First-principles data

[ωB97M-V/SMD//B3LYP-D4] third transition state in the aqueous cleavage of the Ge-O bond of Ge(OH)3-OGe(OH)3 (a cluster model of GeO2) by water, 2 further explicit waters, in pure water, associative path; at this point: Ge-O breaks and 2 H transfers: Ge(central)–O(leaving) Wiberg index = 0.50, IAO net charge q(Ge) of the central atom = 1.72 e, charge of the departing O atom in the intrinsic atomic orbital basis = -0.94 e